First-principles data

formula & functional & remark & result \\
\hline
YGa₆ on a c-BN(001) substrate & r2SCAN meta-GGA & - & interface energy 3.52 J/m² \\
interface between Ga₀.₈Si₀.₂O₁.₃₇N₀.₁₅ and GaN & dielectric-dependent PBE0 & a learned potential made the glass & calculated insulator gap 5.106 eV \\
Pm-3m Ti3InN(100) on F-43m AgI(100) & r2SCAN+rVV10 with HSE06 band edges & this method failed a lab check: a barrier's change between two metals on one substrate & electron barrier 0.45 eV; hole barrier 1.83 eV \\
monoclinic Ni₃Sn₄(201̄)/orthorhombic CaSO₄(100) interface & r2SCAN+rVV10 with HSE06 band edges & this method failed a lab check: a barrier's change between two metals on one substrate & electron barrier 3.43 eV; hole barrier 4.78 eV \\